crystal & symmetry & system & functional & remark & result \\
\hline
ditantalum silicide & #140 & freestanding (101) thin film (t = 0.78 nm), 12 atomic planes, Ta termination top and bottom, bulk-truncated d_12(Ta–Si) = 0.34 Å, 300 K, I ∥ [1-1-1] & PBEsol on rescaled r2SCAN geometries & not checked against measurements & ballistic conductance per unit width at E − E_F = -0.2 eV 3.97 G₀/nm; ballistic conductance per unit width at E − E_F = -0.1 eV 4.24 G₀/nm; ballistic conductance per unit width at E − E_F = +0.1 eV 4.00 G₀/nm; ballistic conductance per unit width at E − E_F = +0.2 eV 3.98 G₀/nm \\
substitutional nitrogen impurity (N_O) in an amorphous oxide of Ga and Zn in the atomic ratio 5:1 & - & - & DD-PBE0 & a learned potential made the glass; not checked against measurements, and a related check on crystals missed; a single hole may be bound too weakly & std. dev. of the charge-state transition level ε(+1/0) over sites 0.48 eV; std. dev. of the charge-state transition level ε(0/-1) over sites 0.24 eV; intersite standard deviation of the height of the (+1/0) level above the top of the valence band 0.48 eV; intersite standard deviation of the height of the (0/-1) level above the top of the valence band 0.29 eV \\
amorphous indium gallium zinc oxide with an atomic ratio of In:Ga:Zn = 3:2:1 & - & O atom (bonded to 1 In, 1 Ga and 1 Zn; 3.69 Å from the defect) at an O vacancy holding two H (charge 0; as two H on metals; the missing O was bonded to 1 In, 1 Ga and 1 Zn; nearest metals Ga at 1.8 Å, Zn at 1.9 Å, In at 2.2 Å, Ga at 3.2 Å and Ga at 3.5 Å) & DFT (r2SCAN) & not checked against measurements; a learned potential made the glass; with the core hole its sign may differ & initial-state oxygen 1s core-electron binding energy minus its mean value in the film without defects 0.23 eV; initial-state ΔBE(O 1s) vs. the same atom without the defect -0.16 eV \\
H-covered GaN(000-1) surface & - & neutral Be atom on Ga's site, θ(H) = 3/4, in-plane cell area 1.05 nm² & r2SCAN+rVV10 & the polar slab has an unscreened field & bond length averaged over all bonds from a second-atomic-layer Be atom to the host lattice 1.78 Å; mean length of the Be atom's bonds to the host in the fourth atomic layer 1.82 Å; mean distance from beryllium in the sixth atomic layer to its bonded host neighbours 1.82 Å \\
hydroxylated α-cristobalite SiO2(101) (single silanols, 4.9 OH/nm²) & - & reaction O-H* + SiF4 → O-SiF3* + HF (first ligand exchange), 1.63 nm² surface cell & transition-state theory on RPBE//r2SCAN+rVV10 & r2SCAN+rVV10 missed its lab check on barriers & log10 of the reaction rate per free site (s⁻¹) from the gas phase at 1 Torr and 100 °C -17.1; log10 of the reaction rate per free site (s⁻¹) from the gas phase at 1 Torr and 200 °C -13.4; log10 of the reaction rate per free site (s⁻¹) from the gas phase at 1 Torr and 300 °C -11.0; log10 of the reaction rate per free site (s⁻¹) from the gas phase at 1 Torr and 400 °C -9.2 \\
2H-molybdenum disulfide & - & selenium-nitrogen pair (Se_S–N_S), 2H polytype, at the measured lattice, charge 0, C1 symmetry, local vibrational mode: the 3rd highest of 4 & hybrid DFT (HSE06) & - & harmonic vibrational frequency 561 1/cm \\
interstitial H near the Ge(001)/GeO2 interface & - & 5.0 Å inside a-GeO2 from interface 1, O coordination number 1 (q = +1) and 1 (q = -1) & TASK & one site in one model; a metastable level in HSE06; includes a wider rearrangement of the stack; the H stays a proton, with its electrons on the stack's own atoms; not converged with the cell's size; the same calculation in HSE06 missed its lab check & defect level (0/-1) above E_V of germanium 0.12 eV \\
saddle-point configuration for an inward O hop at the Ir(100) surface & - & between the most favorable on-surface site and the most favorable site in the first 2.15 Å below the surface, 1.7 O atoms/nm² & rev-vdW-DF2 & the real surface reconstructs, unlike this one & maximum host-atom displacement Δr_max 0.79 Å; host deformation energy 2.72 eV \\
monoclinic (P21/c) HfO2 with Sn on 6.25% of the cation sites & - & clamped to the polar phase's (001) plane at 0% biaxial strain, in its own lowest orientation, one quasi-random Hf30Sn2O64 cell & r2SCAN+rVV10 & - & unit-cell angle β 98.5 degrees; average volume per cation 34.03 Å3; in-plane film stress, averaged over the two in-plane directions (tensile > 0) -0.3 GPa \\
hydroxylated alpha-Al2O3 (0001) carrying 15.3 × 10¹⁴ bridging OH/cm² & - & band of the O-H stretch of hydrogen-bonded OH bonded to two Al and Ru (one mode per cell) at the reacting site after the step Ru(chd)(CO)3 → Ru(chd)(CO)2* + CO (chd = 1,3-cyclohexadiene), 1.4 nm² supercell & DFT-PBEsol & such values missed their lab check in r2SCAN+rVV10; the product may have lower forms & harmonic frequency 3275 1/cm \\
elementary step SiH3CH3* → CH3* + SiH3* on the Si-terminated tetragonal WSi2(112) slab bearing 12.9 O per nm² & - & 1.24 nm² surface supercell & harmonic transition-state theory on optB88-vdW//rev-vdW-DF2 & the same calculation in rev-vdW-DF2 missed its lab check on clean surfaces' barriers; the surface itself rearranges; the layer rearranges into a higher form than its reference, and a lower one may exist; may include a further rebuilding of the surface & log10 of the forward rate constant in s⁻¹ at 200 °C -25.1; log10 of the forward rate constant in s⁻¹ at 300 °C -18.6; log10 of the forward rate constant in s⁻¹ at 400 °C -14.1; log₁₀(k_−1/s⁻¹), reverse step, per site with θ = 1 for each reacting adsorbate, T = 300 °C -18.5; log10(s_r) at 300 °C, with s_r the reactive sticking coefficient without blocking by the layer -28.8 \\
a-SiC:H with 42 at.% H (modeled as Si40C44H60) & - & reaction Si-CH3 + H2S → Si-SH + CH4 of one molecule with one Si-CH3 bond, at one 1.87 Å bond picked for a low transition state, with the attacked Si bonded to 1 H and 3 C, and the leaving C to 3 H and 1 Si at angles of 107°, 112° and 114° to the bond, with the molecule beside it, before it reacts & r2SCAN+rVV10 & the glass is a bond-switching model & d(Si–C) between the attacked and leaving atoms 1.88 Å; Si–S_mol distance at the attacked Si 3.26 Å; distance of the transferred hydrogen atom from the molecule's sulfur atom 1.34 Å; C(leaving)–H(transferred) distance 2.87 Å \\
N replacing O near the interface of an amorphous HfO2 layer on amorphous InGaZn4O7 & - & mixed Hf/Zn coordination (3 Hf, 1 Zn), 2.8 Å inside a-HfO2 from interface 2 & TASK & one site in one model; a metastable level in HSE06; includes a wider rearrangement of the stack; the same calculation in HSE06 missed its lab check & (+3/+2) charge transition level above the a-InGaZn4O7 VBM 0.64 eV \\
amorphous indium gallium zinc oxide with an atomic ratio of In:Ga:Zn = 1:1:2 & - & O atom (neighbours Zn at 2.04 Å (which has 5 O), Zn at 2.06 Å (4 O), In at 2.08 Å (4 O), In at 2.33 Å (6 O); 2.31 Å from the defect) at an O vacancy with one H 4.3 Å away (charge 0; as H on metal; the missing O was bonded to 2 In and 2 Zn; the metals nearest to the vacant site are Zn at 1.9 Å, In at 2.1 Å, Zn at 2.2 Å, Zn at 2.6 Å and Zn at 3.2 Å) & HSE06 on r2SCAN geometries & not checked against measurements; a learned potential made the glass; it may ionize in a larger cell; this form is never the stable one in HSE06 & contact hyperfine parameter for O-17 -44.6 MHz; smallest-magnitude principal value of the ¹⁷O hyperfine tensor -34.2 MHz; ¹⁷O HFC tensor principal value of intermediate magnitude -34.7 MHz; ¹⁷O HFC tensor principal value of greatest magnitude -65.0 MHz \\
amorphous In-Zn-O with In:Zn = 1:3 & - & Zn atom (bonded to 4 O at 1.89 to 2.04 Å), non-defective cell, melt-quench realization 6 & r2SCAN with semicore states & such values missed their lab check; a learned potential made the glass & QCC C_Q for Zn-67 23.9 MHz \\
adsorbate-free Co(0001) & - & reaction H2O → OH* + H* (dissociative adsorption), surface cell area 0.84 nm² & rev-vdW-DF2//r2SCAN+rVV10 & r2SCAN+rVV10 missed its lab check on barriers & transition-state energy relative to the adsorbed state 0.93 eV; ΔE‡ measured from the infinitely separated reactants 0.50 eV; reverse barrier 1.45 eV \\
osmium & #194 & substitutional gallium atom & RPBE on r2SCAN geometries & not checked against measurements & dissolution energy of Ga, referenced to bulk Ga 0.87 eV \\
adsorbate-free Rh(111) & - & N atom (bonded to 2 C and Al, and to Rh of the surface; one of 3 alike) of intact adsorbed Al(NMe2)3, at a coverage of 1.01/nm² & r2SCAN on r2SCAN+rVV10 geometries & - & Bader atomic charge q(N) in the electronic ground state -1.35 e; Bader atomic charge q(N) in the core-hole final state, hole charge counted -1.26 e; gain in QTAIM electron population of the adsorbate due to the core hole (exaggerates the charge transfer) 0.62 \\
tetragonal (P42/nmc) Hf0.5Zr0.5O2 with Sr on 6.25% of the cation sites and Ta on 12.5% of the cation sites & - & stress-free, one quasi-random Hf13Zr13Ta4Sr2O64 cell & r2SCAN+rVV10 & this method missed its lab check; the tetragonal cell is distorted, and is tetragonal only on average & relative energy with respect to the ferroelectric Pca2_1 phase 3.4 meV per formula unit \\
rhombohedral Sb2Te3 & R-3m & B on Te's site, on the 6c site with 3 Sb neighbours at a mean 3.00 Å & r2SCAN+rVV10 with HSE06 band edges & an unsure finite-size correction; spin-orbit coupling matters here, and is left out; a charge may not be stable; this method missed its lab check & trap level E_t − E_v (−/3−) 0.39 eV; trap depth E_c − E_t (−/3−) 0.04 eV \\
gaseous BH3(OMe2) & - & name: (dimethyl ether)trihydridoboron & G0W0@ωB97X-D3(BJ)//ωB97X-D3(BJ) & - & electron binding energy of occupied level 1, numbered downward from the highest with degenerate levels taken together 10.8 eV; electron binding energy of occupied level 2, numbered downward from the highest with degenerate levels taken together 11.1 eV; electron binding energy of occupied level 3, numbered downward from the highest with degenerate levels taken together 12.5 eV; electron binding energy of occupied level 4, numbered downward from the highest with degenerate levels taken together 13.8 eV; electron binding energy of occupied level 5, numbered downward from the highest with degenerate levels taken together 14.8 eV; electron binding energy of occupied level 6, numbered downward from the highest with degenerate levels taken together 15.4 eV \\
hydrogen transfer from adsorbed SiHBr to the Si-terminated HfSi(210) surface (b < c < a setting) to form adsorbed SiBr & - & - & rev-vdW-DF2 & - & length of the breaking Si-H bond in the transition state 1.73 Å; magnitude of the TS imaginary frequency with the slab atoms held fixed 295 1/cm; transition-state net Bader charge of the adsorbate -0.72 e; zero-point energy correction to the forward activation energy -0.06 eV \\
the transition state for diffusion of P into the Si-terminated PtSi(011) surface & - & axes b < a < c, 1.3 P atoms/nm², between its most stable site up to 2.37 Å deep and that 2.37 to 4.73 Å deep & rev-vdW-DF2 & the saddle leads to a state with a displaced host atom & maximum host-atom displacement Δr_max 1.07 Å; host deformation energy 4.48 eV \\
reaction Ni(CH2CHCH2)(Cp)* → Ni(cyclo[CCHCHCHCH])(CH2CHCH2)* + H* on Ni/Si-terminated NiSi(111) precovered with 2.6 H per nm² & - & 1.16 nm² surface supercell & harmonic transition-state theory on RPBE//rev-vdW-DF2 & the layer rearranges into a higher form than its reference, and a lower one may exist; any barrier to entering the layer is left out; may be too fast, as any rise to the separated fragments isn't counted & log10(s_r) at 300 °C, with s_r the reactive sticking coefficient without blocking by the layer -12.2 \\
aminated monoclinic HfO2(001), with 3.8 bridging NH2 and 3.8 bridging OH per nm² & - & F atom (bonded to Hf of the surface; accepting an H bond from N; one of 2 alike) of reacted ClF3 (split into ClF (with no bond to the surface) and 2 × F (on Hf)), coverage 0.95 per nm² & r2SCAN on r2SCAN+rVV10 geometries & the surface is metastable, as it has a lower form; other products may be lower & Bader atomic charge q(F) in the electronic ground state -0.76 e; Bader atomic charge q(F) in the core-hole final state, hole charge counted 0.00 e; gain in QTAIM electron population of the adsorbate due to the core hole (exaggerates the charge transfer) 0.22 \\
cubic indium oxide & - & oxygen-molybdenum pair (O_i–Mo_In), charge +3, on the In site with 6 O at 2.13 to 2.23 Å, atom: Mo with 7 O at 1.84 to 2.10 Å, part of the defect & r2SCAN ΔSCF & such values missed their lab check, which had only other elements & Mo 3d BE shift due to initial-state effects, relative to the Mo-on-In defect at q = +3 0.12 eV \\
formation of RhH(OH)Cl3 from RhCl3 and H2O by gas-phase oxidative addition & - & - & PBE0-D3(BJ)//ωB97X-D3(BJ) & the same calculation in ωB97M-V missed its lab check on activation energies; a ground state's spin is unsure & ΔH‡ (298 K, triplet path, vs. separated reactants) 108.7 kJ/mol \\
IrO2 & P42/mnm & Be migration by the vacancy mechanism, on Ir's site, paired with a vacancy of Ir & PBEsol on r2SCAN geometries & the same calculation in r2SCAN missed its lab check; a structure wasn't relaxed in its final electronic state; a lower path may be missing & extrinsic diffusion activation energy (fixed vacancy concentration) 3.68 eV \\
zinc-blende gallium arsenide & #216 & fluorine replacing arsenic, spin magnetic moments of 1 and 0 μB in charge states +1 and 0, respectively & DFT (r2SCAN) & one charge is never the lowest (negative U); it has rearranged away from the named sites; such energies were too low in their lab check & vertical emission energy for radiative capture of an electron by the defect in charge state +1 0.10 eV; Franck-Condon photoionization energy for hole release from charge +1 0.86 eV \\
restructured clean m-ZrO2(001) after adsorption of 2.8 HCl molecules per nm² & - & removal of one surface atom as H2O(g), surface unit cell of 1.07 nm² & r2SCAN+rVV10 & not checked against measurements; a rebuilt layer, which a real surface needn't reach; an upper bound & minimum removal energy over the sites sampled, any ligands coming from the surface 2.05 eV \\
Al2O3/GaAs(001) stack (Ga-terminated substrate) & - & O atom (bonded to 2 Ga at 1.82 to 1.97 Å and 1 Al at 1.84 Å; 1.8 Å from the defect's centre; 0.3 Å into the amorphous Al2O3 from the interface) at a Ga dangling bond (backed by two As and one O) (charge +1; 0.9 Å into the GaAs from the interface) in a stack & HSE06 ΔSCF & atoms' shifts narrowly missed their lab check; one small model of the interface & ΔE_B(O 1s) relative to the same atom in the defect-free system 0.66 eV \\
purple plague & #225 & freestanding (111) thin film (t = 1.73 nm), 15 atomic planes, both surfaces ending in Al 0.87 Å above the adjacent Au plane as cut, current in the [10-1] direction at 300 K, from atomic-sphere projections & DFT (r2SCAN) & - & ballistic conductance projected onto layer 1 from the top (Al), normalised to the total 4.5 %; ballistic conductance projected onto layer 2 from the top (Au), normalised to the total 13.1 %; ballistic conductance projected onto layer 3 from the top (Al), normalised to the total 3.8 %; ballistic conductance projected onto layer 4 from the top (Al), normalised to the total 3.7 %; ballistic conductance projected onto layer 5 from the top (Au), normalised to the total 11.8 %; ballistic conductance projected onto layer 6 from the top (Al), normalised to the total 3.6 % \\